Al8 Nb3 (No. 12) | PET-OMAD-S (machine-learned potential) (remark: without LO-TO splitting) | ω_max(Γ) 350 1/cm
TiPt5 (Cmmm) | MEAM (force field) (remark: without LO-TO splitting) | ω_max(Γ) 297 1/cm
Co4 Ni1 Pd1 (No. 187) | EAM (force field) (remark: without LO-TO splitting) | ω_max(Γ) 307 1/cm
CrIr5 (Amm2) | PET-OMat-S (machine-learned potential) (remark: without LO-TO splitting) | ω_max(Γ) 261 1/cm
ordered Sr0.375Ca0.625 (No. 166) | MACE-MPA-0 (machine-learned potential) (remark: without LO-TO splitting) | ω_max(Γ) 144 1/cm
Sc5IrZn4 (P4/mmm) | DFT-PBEsol (remark: without LO-TO splitting) | ω_max(Γ) 274 1/cm
beta-silyl rubidium | DFT-PBEsol (remark: without LO-TO splitting) | ω_max(Γ) 1868 1/cm
Al3 Ga2 Pt1 Sc3 (No. 189) | MACE-MPA-0 (machine-learned potential) (remark: without LO-TO splitting) | ω_max(Γ) 295 1/cm
Ge6 Ta2 Ti1 (No. 21) | PET-OMAD-S (machine-learned potential) (remark: without LO-TO splitting) | ω_max(Γ) 284 1/cm
Sc5 Si1 Te4 (No. 87) | DFT-PBEsol (remark: without LO-TO splitting) | ω_max(Γ) 367 1/cm
ordered Mg0.75Zn0.25Au (No. 123) | PET-OMAD-S (machine-learned potential) (remark: without LO-TO splitting) | ω_max(Γ) 268 1/cm
Ca2 Ge1 Zn3 (No. 26) | PET-OMat-S (machine-learned potential) (remark: without LO-TO splitting) | ω_max(Γ) 203 1/cm
CaLa2ZrO6 (P21/c) | MACE-MPA-0 (machine-learned potential) (remark: without LO-TO splitting) | ω_max(Γ) 622 1/cm
Al1 Pt1 Y4 Zn2 (No. 166) | DFT-PBEsol (remark: without LO-TO splitting) | ω_max(Γ) 249 1/cm
K2 Se4 Tl1 V1 (No. 121) | DFT-PBEsol (remark: without LO-TO splitting) | ω_max(Γ) 372 1/cm
Ge1 Pt2 Si2 (No. 11) | PET-MAD-S 1.6 (machine-learned potential) (remark: without LO-TO splitting) | ω_max(Γ) 432 1/cm
Mn6Co5Ga (Cmmm) | PET-OMat-S (machine-learned potential) (remark: without LO-TO splitting) | ω_max(Γ) 293 1/cm
Y6In3O2 (I4/mmm) | DFT-PBEsol (remark: without LO-TO splitting) | ω_max(Γ) 327 1/cm
Co3 Cu3 Ni1 (No. 160) | EAM (force field) (remark: without LO-TO splitting) | ω_max(Γ) 304 1/cm
Gd1 Pd2 Si1 (No. 62) | DFT-r2SCAN (remark: without LO-TO splitting) | ω_max(Γ) 331 1/cm
Al1 Fe3 Ge1 (No. 166) | MACE-MPA-0 (machine-learned potential) (remark: without LO-TO splitting) | ω_max(Γ) 325 1/cm
ordered Ta2W0.5Mo2.5 (No. 123) | DFT-PBEsol (remark: without LO-TO splitting) | ω_max(Γ) 258 1/cm
Al3 Co2 Pd1 Zr3 (No. 189) | DFT-PBEsol (remark: without LO-TO splitting) | ω_max(Γ) 361 1/cm
Hg2 Se3 Te2 Zn3 (No. 160) | MACE-MPA-0 (machine-learned potential) (remark: without LO-TO splitting) | ω_max(Γ) 196 1/cm
Co2 Ru1 Ta1 (No. 139) | DFT-r2SCAN (remark: without LO-TO splitting) | ω_max(Γ) 246 1/cm
Al2 Ga3 P3 Sb2 (No. 44) | DFT-PBEsol (remark: without LO-TO splitting) | ω_max(Γ) 414 1/cm
La2 Pd1 Rh2 (No. 127) | DFT-PBEsol (remark: without LO-TO splitting) | ω_max(Γ) 166 1/cm
Hf1 N4 Ti1 Zr2 (No. 99) | DFT-PBEsol (remark: without LO-TO splitting) | ω_max(Γ) 635 1/cm
ordered In0.5Ga0.5S (No. 11) | PET-OMAD-S (machine-learned potential) (remark: without LO-TO splitting) | ω_max(Γ) 412 1/cm
Al2 Cu4 Ti3 (No. 164) | DFT-PBEsol (remark: without LO-TO splitting) | ω_max(Γ) 317 1/cm
Hf1 Ir1 Pd1 Sc1 (No. 216) | DFT-PBEsol (remark: without LO-TO splitting) | ω_max(Γ) 236 1/cm
V3W3N4 (P4mm) | PET-MAD-S 1.6 (machine-learned potential) (remark: without LO-TO splitting) | ω_max(Γ) 645 1/cm